Computed values

| Formula | Symmetry | Case | Functional | Remark | Energy of substitution [eV] |
|---|---|---|---|---|---|
| CuC2N3 (copper(I) dicyanamide) | Cmcm | Al_C center, 1 out of 12 | r2SCAN+D3(BJ) | - | -0.2 |
| Hf3Ge3N8 | C2 | Al substituting for Ge (site 1 of 2), 1 in 6 | HSE | doubtful: it includes the strain energy of another functional's geometry | -0.9 |
| BaCd2 | Imma | Rb substituting for Ba, 1 in 8 | r²SCAN | - | 1.1 |
| ZnBa2O3 | C2/c | Fe_Zn center, 1 out of 4 | r²SCAN | - | 0.7 |
| CoNiB | Fdd2 | Al substituting for Co, 1 in 8 | r²SCAN | - | -0.3 |
| Si4C3Ge | Pmn21 | B_C center (site 1 of 3), 1 out of 12 | GGA-PBEsol | - | 0.0 |
| Ni12Zr2Si7 | P-3 | Cu_Si center (6-fold site), 1 out of 14 | HSE | - | 1.6 |
| ZrTiSe3Te | Pm | As substituting for Te (next to 2 Ti and 1 Zr), 1 in 4 | SevenNet-0 (machine-learned potential) | doubtful: it includes the strain energy of another functional's geometry | 0.6 |
| InCu2TlCl6 | R-3 | Al_In center, 1 out of 4 | HSE | doubtful: it includes the strain energy of another functional's geometry | -1.4 |
| LaYPdCu | F-43m | Ni substituting for Cu, 1 in 8 | GGA-PBEsol | - | -0.2 |
| PdTa2Se6 | C2/m | Hf_Ta center, 1 out of 6 | HSE06+D3(BJ) | doubtful: it includes the strain energy of another functional's geometry | -1.1 |
| NbLaNaKO5 | P4/nmm | Ge_Nb center, 1 out of 4 | MS1 | doubtful: it includes the strain energy of another functional's geometry | 6.0 |
| Rb2Ag4S3 | C2/m | Se substituting for S (site 2 of 3), 1 in 12 | PET-OMat-S (machine-learned potential) | - | -0.1 |
| RhSrKH6 | F-43m | Pt_Rh center, 1 out of 8 | WC | doubtful: it includes the strain energy of another functional's geometry | 0.5 |
| Sc2Te3 (scandium sesquitelluride) | P-1 | Hf_Sc center (site 2 of 5), 1 out of 16 | HSE | doubtful: it includes the strain energy of another functional's geometry | 1.6 |
| Zr2Zn3Ga3 | Pmmm | Si substituting for Ga (next to 2 Ga, 6 Zn and 4 Zr), 1 in 12 | r²SCAN | - | 0.3 |